First-principles data

wurtzite GaAs in P63mc, #186, level: amset-hse06, length: 16, thickness: 5, oxide: 1, gates: 2, supply: 0.7, off: -8; DEVSIM on a coarser mesh, from AMSET on HSE06's bands; on-state current of the ring oscillator's n-channel transistor: 1512 μA/μm; on-state drain current per unit width of the p-MOSFET in the ring: 1108 μA/μm